Simulation summary

Aluminum-site palladium in AlN (charge -2, spin 1/2, about Cs symmetry, nucleus: Al with 4 N at 1.81 to 1.91 Å, 3.2 Å from the atom with the most spin) was studied in r2SCAN on HSE06 geometries (remark: the isotropic part lacks core polarization), where its isotropic component of the aluminum-27 hyperfine interaction equals 3.06 MHz and its ²⁷Al dipolar hyperfine coupling b (A$_∥$ = a$_{iso}$ + 2b) equals 0.50 MHz.